First-principles data

According to DFT-r2SCAN, Ba3Ga4 in Immm, no. 71 has a ΔHf of -0.50 eV per atom.
According to DFT-r2SCAN, MoCrP2 in Imm2, no. 44 has a ΔHf of -0.54 eV per atom.
At the DFT-r2SCAN level, Sr2CaTi3O9 in P1, no. 1 shows a ΔHf of -3.44 eV per atom.
According to DFT-r2SCAN, Sc4FeAl3 in P4/mmm, no. 123 has a ΔHf of -0.36 eV per atom.
At the DFT-r2SCAN level, NaSiP in Cmcm, no. 63 shows a ΔHf of -0.39 eV per atom.
According to DFT-r2SCAN, La2ScIn2 in P4/mbm, no. 127 has a ΔHf of -0.50 eV per atom.
At the r²SCAN+rVV10 level, CsCuCl6 in P-1 shows a ΔHf of -0.95 eV per atom.
At the r²SCAN+rVV10 level, Tl5PS4Cl2 in Amm2, no. 38 shows a ΔHf of -0.70 eV per atom.
According to r²SCAN+rVV10, LiPF in P-3m1 has a ΔHf of -2.04 eV per atom.
At the DFT-r2SCAN level, RhPt3Ge2 in Pmc2_1, no. 26 shows a ΔHf of -0.40 eV per atom.
According to DFT-r2SCAN, Li4Yb3Si2N6 in C2/m, no. 12 has a ΔHf of -1.12 eV per atom.
At the DFT-r2SCAN level, Ba2Zn3Al4Ge in P-4m2, no. 115 shows a ΔHf of -0.30 eV per atom.